## bare (111) face of copper, full inhibitor layer of pivalic acid (bound by tBuCOOH → C5H9O2* + ½ H2), 1.48 nm² supercell, coverage of 3.4 molecules/nm²
r2SCAN+rVV10 results
remark: this method missed its lab check on layers' densities and losses
mean ΔEr per molecule: -1.00 eV
ΔEr of re-attaching the weakest-held molecule: -0.93 eV

## gas-phase dissociative ionization e⁻ + TaCl3(OiPr) → TaCl3⁺ + OiPr + 2 e⁻
PBE0-D3(BJ)//ωB97X-D3(BJ) results
remark: not checked against measurements
thermodynamic threshold (T = 0 K): 12.09 eV

## CH2F2 adsorbed on bare anatase TiO2(101), coverage 0.86 per nm², intact
r2SCAN+rVV10 results
shortest F-Ti bond length between adsorbate and surface: 2.30 Å
largest Δd(C-F) on adsorption: 0.052 Å
largest Δd(C-H) on adsorption: -0.004 Å

## the gas-phase dissociation GaCl(OH2)⁺ → Ga(OH2) + Cl⁺
ωB97M-V//ωB97X-D3(BJ) results
remark: not checked against measurements
energy change on dissociation at 0 K: 9.19 eV

## Ru(acac)3 on the H-covered Ru(0001) surface (H coverage 5.0 nm⁻²), 1.59 nm² cell, acac: acetylacetonate
optB88-vdW//rev-vdW-DF2 results
remark: the same calculation in rev-vdW-DF2 missed its lab check on clean surfaces; the search may have missed a lower arrangement of the layer
adsorption energy ΔE_ads (exothermic negative): -2.89 eV
coverage-induced change in adsorption energy from the clean surface (positive if weaker): 0.18 eV

## Hf(NEt2)4 adsorbed on 4H-SiC(0001), with one OH on each top Si atom, adsorbed as the whole molecule, 0.56 per square nanometre
r2SCAN+rVV10 results
remark: an idealized termination
deformation energy of the surface: 0.01 eV
adsorbate distortion energy: 0.06 eV
interaction energy (E_int) of the distorted fragments, adsorbate and surface: -1.01 eV
nonlocal vdW term of the adsorption energy: -0.76 eV

## [Ag(H2O)4]⁺(aq) + C2H3N3(aq) ⇌ [Ag(C2H3N3)(H2O)2]⁺(aq) + 2 H2O, ligand, in any protonation state: 1,2,4-triazole
r2SCAN-D4/SMD//B3LYP-D4 with 12 explicit outer waters results
remark: the same calculation in ωB97M-V/SMD missed its lab check; the method's mean absolute error on like measurements is 1.9 log units
log K for binding at 25 °C: 0.3

## low-density non-crystalline InGaZnO4 (mass density 5.53 g/cm³), O atom (bonded to 2 In, 1 Ga and 1 Zn; 3.87 Å from the defect) at interstitial H (charge -1; as H on metal; nearest metals In at 1.9 Å, In at 2.0 Å, In at 3.6 Å, In at 3.7 Å and In at 3.7 Å)
LAK on r2SCAN geometries results
remark: such values missed their lab check; a learned potential made the glass; usually not the lowest form at this charge
¹⁷O quadrupole coupling C_Q (eQV_zz/h): -2.30 MHz